Computed values

| Crystal | System | Theory | Voronoi spin population of the atom [electrons] |
|---|---|---|---|
| zinc blende carborundum | chromium dopant on a silicon site, 3C polytype, charge +1, spin 1/2, about D2d symmetry, nucleus: Si with 4 C at 1.88 to 1.90 Å, 3.1 Å from the atom with the most spin, mean of 8 alike | DD-PBE0 on HSE06 geometries | 0.009 |